Simulation summary

Compound & Space group & Case & Method & Remark & Result \\
\hline
B$_2$Be$_2$O$_5$ & Cm & - & r²SCAN, harmonic & - & lowest optical phonon at Γ (negative if imaginary) by r2SCAN 336 cm⁻¹; highest phonon at Γ without the LO shift by r2SCAN 1228 cm⁻¹; lowest phonon among the waves that double the cell (negative if imaginary) by r2SCAN 129 cm⁻¹; most imaginary phonon (negative, or 0 if there is none) by r2SCAN 0 cm⁻¹; top of the phonon spectrum by r2SCAN 1328 cm⁻¹; mean phonon frequency by r2SCAN 683 cm⁻¹ \\
As$_2$OsP$_2$ & P2$_1$/c & - & r2SCAN meta-GGA & - & magnetic moment 0.00 μB/atom \\
Ag$_2$O$_3$Pd & R32 & temperature: 300 & Boltzmann equation in r²SCAN & - & mean lattice thermal conductivity at 300 K by the Boltzmann equation in r2SCAN 2.04 W/(m K); lattice thermal conductivity in its worst direction at 300 K by the Boltzmann equation in r2SCAN 2.00 W/(m K); ratio of the best direction's lattice thermal conductivity to the worst's at 300 K by the Boltzmann equation in r2SCAN 1.03; mean width of the phonons, as a share of their frequency, at 300 K by the Boltzmann equation in r2SCAN 2.88 %; share of the lattice thermal conductivity that is tunnelling between modes at 300 K by the Boltzmann equation in r2SCAN 15.87 % \\
PbIn2S4 & Pnma & (100) surface & r2SCAN meta-GGA & - & surface energy 0.39 J/m2 \\
CrLaS$_3$ & Pnma & - & r²SCAN, over all directions & - & electron effective mass 0.97 m_e \\
CoGeNiSbZr$_2$ & I2$_1$2$_1$2$_1$ & (110)-oriented surface, spin polarisation off & r2SCAN meta-GGA & may be polar & surface energy 1.98 J/m2 \\
Cs$_2$Hf$_3$O$_8$ & Immm & - & r²SCAN0 & - & volume 21.1 Å³/atom \\
CoFe$_3$Sc$_2$ & P4$_3$32 & - & r2SCAN meta-GGA & - & formation energy -0.25 eV/atom \\